crystal, symmetry, method, density ρ [g/cm³], average distance from each atom to its closest neighbor [Å], unit-cell parameter a [Å], cell length c [Å], "⟨d_NN⟩ (Pb site, 10-fold coordination) [Å]"
ReMnAl2Pb2, P-4m2, DFT (PBEsol), 10.35, 2.665, 4.256, 6.283, 3.017